Calculated properties

At the r2SCAN level, iridium platinum boride (Ir2PtB2) (space group I4/mmm) shows an interband imaginary permittivity ε″ at 3 eV of 12 and an interband imaginary permittivity ε″ at 5 eV of 9.7.
According to r2SCAN, silver vanadium oxide (AgVO3) (space group P2_1/m) has an electron effective mass of 1.60 m0.